First-principles data

- Li₂PtH₆ in Fm3̄m, cubic, (111) surface plane, 15.3 Å thick film: TASK ionization potential (IP) 6.62 eV
- BaAgSbSe₃ in P2₁/m, monoclinic, (010) surface plane, 6.3 Å thick film: HSE06 hybrid DFT theoretical E_gap 1.31 eV
- Cs₂TlAs in Amm2, orthorhombic: HLE16 effective mass of electrons 0.98 m_e
- Ta₄W₃Mo₄ in C2/m, monoclinic: DFT-LDA (remark: doubtful: it includes the strain energy of another functional's geometry) heat of formation -0.09 eV per atom
- ScTlGeBr₆ in P312, trigonal: DFT (PBEsol) elastic constant C13 12.67 GPa, elastic constant C33 14.32 GPa, elastic constant C44 7.83 GPa, ν_VRH 0.339, v_L (polycrystal) 2.362 km s⁻¹, transverse sound velocity v_t of the polycrystalline aggregate 1.167 km s⁻¹
- KNa₂P in Fm3̄m, cubic, (110) surface plane, 10.1 Å thick film: SCAN+rVV10 conduction band minimum below the vacuum level 2.19 eV
- HfZr₄Zn in P4/mmm, tetragonal, (110) surface plane, 6.6 Å thick film: r2SCAN meta-GGA work function 3.97 eV
- Zr₄InSiC₂ in P6̄m2, hexagonal, (112̄0) surface plane, 6.6 Å thick film: r2SCAN meta-GGA work function 3.00 eV
- Zr₂InAl in I4/mmm, tetragonal: DFT (PBEsol) θ_D from the mean sound velocity 341.6 K
- ScZrInGa in P4mm, (110) surface, 4.3 Å film: DFT (PBEsol) work function 3.68 eV
- TiNb3Ni4 in I4mm: PET-OMat-S (machine-learned potential) bulk modulus B 173 GPa
- Mg3Y3PtCuZn in P3, neutral Mg interstitial, 27-atom cell, from the pure elements: r2SCAN+SOC formation energy 2.19 eV
- Au₂GaTe₃ in Cc, monoclinic, (010) surface plane, 19.7 Å thick film: HSE06 hybrid DFT (remark: doubtful: it includes the strain energy of another functional's geometry) surface energy γ 0.27 J/m²
- Y₂ScN₃ in Immm, orthorhombic: r2SCAN meta-GGA heat of formation -1.99 eV per atom
- Cd₂ZnSe₃, (110) film, approximately 8 Å in thickness, {21-30}-oriented in the parent hexagonal frame, tellurium in place of the outermost selenium: HSE12 conduction band minimum below the vacuum level 3.54 eV
- wurtzite InP, point defect Ge_P, 1 of 18 replaced: DFT (PBEsol) substitution energy 1.44 eV
- pyrite-type PdSe₂: MACE-MPA-0 (machine-learned potential) G_VRH 24.68 GPa, Hill-averaged Young's modulus 66.03 GPa, elastic constant C11 98.96 GPa, elastic constant C12 52.46 GPa, elastic constant C44 25.67 GPa, ν_VRH 0.338
- RhCo2 in P4/nmm, (100) surface, 5.2 Å film: DFT (PBEsol) DOS within ~0.2 eV of E_F 1.385 states/eV per atom, spin polarization ratio near the Fermi energy -35.86 %, maximum spin magnetic moment on a single atom 1.964 μB
- Ca₂Ti₂SnO₈ in C2/m, monoclinic, (110) surface plane, 10.5 Å thick film: r2SCAN meta-GGA surface energy γ 0.97 J/m²
- Al₄Ti₃C₆ in R3̄m, rhombohedral, point defect V_Ti× (site 1 of 2), 52-atom supercell: r2SCAN meta-GGA DOS within ~0.4 eV of E_F 0.234 states/eV per atom
- La₅As₄Bi in I4/mmm, tetragonal, (110) surface plane, 6.2 Å thick film: r2SCAN meta-GGA surface energy γ 0.56 J/m²
- Cs₃RbBr₄F₄ in Amm2, orthorhombic: r2SCAN meta-GGA effective mass of electrons 1.58 m_e
- In₆AlP₃As₄ in Cm, monoclinic, point defect Si_As (site 4 of 4), 1 of 12 replaced: DFT (PBEsol) substitution energy 0.91 eV
- Al8C3N4 in R-3m, Br substituting for N (site 2 of 2), 25% Br: HSEsol DOS within ~0.4 eV of E_F 0.084 states/eV per atom